## CaMg2 (P63/mmc), r2SCAN structure
r²SCAN results
product ρλ of resistivity and mean free path (constant mean free path, along a): 17.5 ×10⁻¹⁶ Ω m²
product ρλ of resistivity and mean free path (constant mean free path, along c): 15.9 ×10⁻¹⁶ Ω m²
product ρλ of resistivity and mean free path (constant mean free path, from the conductivity's mean over directions): 16.9 ×10⁻¹⁶ Ω m²

## gaseous PtF2, name: platinum difluoride
r²SCAN-D4//ωB97X-D3(BJ) results
remark: the singlet is spin-contaminated, so the true gap is probably about twice this
electronic energy of the singlet relative to the triplet: 0.33 eV

## two-atom system of uncharged Be and Rb in free space, spin-polarized (unrestricted), lowest state found
scalar-relativistic LDA results
remark: unlike r2SCAN's
net number of unpaired spins (0.8 Å apart): 1
net number of unpaired spins (1.1 Å apart): 1
net number of unpaired spins (1.2 Å apart): 1
net number of unpaired spins (1.3 Å apart): 1
net number of unpaired spins (1.4 Å apart): 1
net number of unpaired spins (1.5 Å apart): 1

## HfO₂:Sn (Pca2₁, Sn on 6.25% of cation sites), (111) layer strained biaxially by 0%, random alloy modelled by a single Hf₃₀Sn₂O₆₄ SQS, no domain walls, long axis as 1 and polarization direction as 3, fluorite taken as the nonpolar reference
r²SCAN+rVV10 results
remark: not checked against measurements
elastic constant C11: 381 GPa
elastic constant C22: 413 GPa
elastic constant C33: 401 GPa
elastic constant C23: 130 GPa
elastic constant C13: 105 GPa
elastic constant C12: 147 GPa